Computed values

Calculations on TiPtSiGe (Pmc2_1) with GGA-PBE yield a density of states within about 0.2 eV of the Fermi level of 0.621 states/eV per atom.